DFT results

With r2SCAN+rVV10, we obtain for MgErRbBr6 (P312) (gap: HSE06, wavelength: 589, thickness: 500) (remark: 4f levels left out) a computed Kane energy of the transition across the least direct gap of 4.68 eV.

Calculations on ZnAl2Te4 (I-4) (gap: HSE06, wavelength: 193, thickness: 500) with r2SCAN yield a computed Kane energy of the transition across the least direct gap of 3.81 eV.

Calculations on K2Se5 (C2/m) (gap: HSE06, wavelength: 589, thickness: 100) with r2SCAN yield a computed Kane energy of the transition across the least direct gap of 0.19 eV.

With r2SCAN+rVV10, we obtain for K2Se3 (Aea2) a computed Kane energy of the transition across the least direct gap of 0.37 eV.

With r2SCAN, we obtain for Ga2InN3 (P61) a computed Kane energy of the transition across the least direct gap of 9.42 eV and a computed height of the onset of absorption above the band gap of 0.03 eV.

With r2SCAN+U, we obtain for MoTiLiO4 (P4122) a computed Kane energy of the transition across the least direct gap of 0.02 eV, a computed height of the onset of absorption above the band gap of 0.02 eV, a birefringence at 589 nm of 0.010 and a refractive index at 589 nm of 2.52.

With r2SCAN, we obtain for LiNbO2 (P63/mmc) (gap: G0W0, wavelength: 1550, thickness: 500) a computed Kane energy of the transition across the least direct gap of 2.99 eV.

With r2SCAN+U, we obtain for LuMnO3 (Pnma) a computed Kane energy of the transition across the least direct gap of 0.00 eV, a computed height of the onset of absorption above the band gap of 0.79 eV, a birefringence at 589 nm of 0.055 and a refractive index at 589 nm of 2.58.

Calculations on Zn4AlSbTe4 (R3m) with r2SCAN yield a computed Kane energy of the transition across the least direct gap of 2.54 eV.

Calculations on BiCrO3 (C2/c) (gap: HSE06, wavelength: 193, thickness: 500) with r2SCAN+U yield a computed Kane energy of the transition across the least direct gap of 0.00 eV.

Calculations on SnPtSe (Pca21) (gap: HSE06, wavelength: 589, thickness: 500) with r2SCAN+rVV10 yield a computed Kane energy of the transition across the least direct gap of 0.13 eV.

Calculations on Ti6Ga2O13 (C2/m) with r2SCAN yield a computed Kane energy of the transition across the least direct gap of 0.06 eV.

With r2SCAN+rVV10, we obtain for Nb3Al5O12 (P63/mmc) a computed Kane energy of the transition across the least direct gap of 2.68 eV.

With r2SCAN+rVV10, we obtain for RbKAuSb (Pmmn) a computed Kane energy of the transition across the least direct gap of 0.35 eV.

Calculations on LiZnGeTaN4 (I-4) (gap: HSE06, wavelength: 589, thickness: 500) with r2SCAN yield a computed Kane energy of the transition across the least direct gap of 0.72 eV.

With r2SCAN, we obtain for ZrBa2PoO6 (Fm-3m) a computed Kane energy of the transition across the least direct gap of 0.75 eV.